Within RPBE//rev-vdW-DF2, MeCp-precovered Rh(111) (1.9 ligands/nm²) with adsorbed C2H5 (A = 1.57 nm²) (remark: the same calculation in rev-vdW-DF2 missed its lab check on clean surfaces) is found to have a ΔE_form (ref. CH4(g) and H2(g)) of 1.94 eV.